Calculated properties

NaBeAs (space group P6₃/mmc), (112̄0) surface plane, 7.6 Å slab by LAK (remark: doubtful: it includes the strain energy of another functional's geometry) -> surface energy 0.9 J/m2
NaCoF₄ (space group Cmmm) by PBEsol -> cell parameter a 6.877 Å, b-axis length 7.134 Å, unit cell dimension c 3.120 Å
Mg₃ZnS₂Te₂ (space group Cmm2), point defect Cl(S), 1/8 substitution by PBEsol -> cell parameter a 8.629 Å, b-axis length 8.522 Å, unit cell dimension c 5.840 Å, average bond length at the dopant site (4 nearest neighbors) 2.827 Å, volume change per atom 1.701 %
rhombohedral lithium metaniobate (space group R3c), neutral point defect V(Nb), 40 atoms per supercell, pure elements as reference by PBE (remark: doubtful: it includes the strain energy of another functional's geometry) -> defect formation energy 16.6 eV